r²SCAN gives Cu2 In1 Mn1 S4 (space group I4̄2m) a product of resistivity and electron mean free path along the least favourable axis of 32.3 ×10⁻¹⁶ Ω m² and a current spin polarization of 100 %.
r²SCAN gives Y3Zn (space group Cmcm) a product of resistivity and electron mean free path along the least favourable axis of 71.4 ×10⁻¹⁶ Ω m².
r²SCAN predicts that Ni9 Sb2 Ti1 (space group P4/mmm) has a product of resistivity and electron mean free path along the least favourable axis of 33.7 ×10⁻¹⁶ Ω m².
r2SCAN+rVV10 gives 1T-HfTe2 (space group P-3m1) a product of resistivity and electron mean free path along the least favourable axis of 464 ×10⁻¹⁶ Ω m².
r²SCAN predicts that As4 Ni1 Pd3 Ti1 Zr2 (space group Pm) has a product of resistivity and electron mean free path along the least favourable axis of 172 ×10⁻¹⁶ Ω m².
r²SCAN predicts that Ni2 Pt2 Rh1 W1 (space group Pmc2₁) has a product of resistivity and electron mean free path along the least favourable axis of 18.5 ×10⁻¹⁶ Ω m² and a current spin polarization of 5 %.
r²SCAN gives Cu2Zn2Ga (space group C2/m) a product of resistivity and electron mean free path along the least favourable axis of 10.2 ×10⁻¹⁶ Ω m².
r²SCAN predicts that Sr2Ir2In (space group Immm) has a product of resistivity and electron mean free path along the least favourable axis of 40.5 ×10⁻¹⁶ Ω m².
r²SCAN predicts that LaNi2RuB (space group P4/mmm) has a product of resistivity and electron mean free path along the least favourable axis of 42.4 ×10⁻¹⁶ Ω m².
r²SCAN gives Cu2 Ga8 Ir1 (space group C2/m) a product of resistivity and electron mean free path along the least favourable axis of 27.7 ×10⁻¹⁶ Ω m².
r²SCAN predicts that Ca1 P2 Ru2 (space group I4/mmm) has a product of resistivity and electron mean free path along the least favourable axis of 21.8 ×10⁻¹⁶ Ω m².
r²SCAN gives MnRuIr6 (space group P-6m2) a product of resistivity and electron mean free path along the least favourable axis of 10.9 ×10⁻¹⁶ Ω m².
r²SCAN predicts that C5 Ti8 (space group R3̄m) has a product of resistivity and electron mean free path along the least favourable axis of 36.6 ×10⁻¹⁶ Ω m².
r²SCAN gives Fe3 Mn1 P2 (space group Pmc2₁) a product of resistivity and electron mean free path along the least favourable axis of 26.9 ×10⁻¹⁶ Ω m² and a current spin polarization of -25 %.
r²SCAN predicts that Co2 Sb3 Te1 (space group Pm) has a product of resistivity and electron mean free path along the least favourable axis of 61.8 ×10⁻¹⁶ Ω m².
r²SCAN predicts that Cr1 Mn1 Ta4 (space group P4/mmm) has a product of resistivity and electron mean free path along the least favourable axis of 17.4 ×10⁻¹⁶ Ω m² and a current spin polarization of -5 %.
r²SCAN predicts that Ga4 La2 Pd3 Si1 (space group P4̄m2) has a product of resistivity and electron mean free path along the least favourable axis of 38.3 ×10⁻¹⁶ Ω m².
r²SCAN gives Al3 C3 Sc2 V4 (space group C2/c) a product of resistivity and electron mean free path along the least favourable axis of 27.5 ×10⁻¹⁶ Ω m² and a current spin polarization of 1 %.
r²SCAN predicts that P1 Pt1 Y1 (space group P6̄m2) has a product of resistivity and electron mean free path along the least favourable axis of 18.7 ×10⁻¹⁶ Ω m².
r²SCAN gives Bi1 Ir1 Zn1 (space group I4/mmm) a product of resistivity and electron mean free path along the least favourable axis of 18.5 ×10⁻¹⁶ Ω m².
r²SCAN predicts that Mg2 Ni7 P4 (space group Pmn2₁) has a product of resistivity and electron mean free path along the least favourable axis of 34.3 ×10⁻¹⁶ Ω m².
r²SCAN gives Sc6CoNi5 (space group Cmmm) a product of resistivity and electron mean free path along the least favourable axis of 26.5 ×10⁻¹⁶ Ω m².
r²SCAN predicts that In1 Sr3 (space group P4/mmm) has a product of resistivity and electron mean free path along the least favourable axis of 26.5 ×10⁻¹⁶ Ω m² and a current spin polarization of 7 %.
r²SCAN gives Ag1 Ge2 Y1 (space group P2₁/m) a product of resistivity and electron mean free path along the least favourable axis of 42.1 ×10⁻¹⁶ Ω m².
r²SCAN gives Mo6 Ni1 Te8 (space group P1) a product of resistivity and electron mean free path along the least favourable axis of 280 ×10⁻¹⁶ Ω m².
r2SCAN+rVV10 predicts that Bi1 In1 Mg2 (space group P2₁/m) has a product of resistivity and electron mean free path along the least favourable axis of 31.1 ×10⁻¹⁶ Ω m².
r²SCAN gives In9 Mg2 Sr3 (space group Immm) a product of resistivity and electron mean free path along the least favourable axis of 23.7 ×10⁻¹⁶ Ω m².
r²SCAN gives Ba3Al11 (space group Immm) a product of resistivity and electron mean free path along the least favourable axis of 25.6 ×10⁻¹⁶ Ω m².
r²SCAN gives Pt1 Rh1 Sr1 (space group Imma) a product of resistivity and electron mean free path along the least favourable axis of 16.1 ×10⁻¹⁶ Ω m².
r²SCAN predicts that CuAg2Au2Zn (space group Pmc21) has a product of resistivity and electron mean free path along the least favourable axis of 14.6 ×10⁻¹⁶ Ω m².
r²SCAN predicts that Fe1 Ir1 Rh1 (space group P3m1) has a product of resistivity and electron mean free path along the least favourable axis of 16.8 ×10⁻¹⁶ Ω m².
r²SCAN predicts that Al3 Ga1 Mn1 (space group Imma) has a product of resistivity and electron mean free path along the least favourable axis of 31.6 ×10⁻¹⁶ Ω m².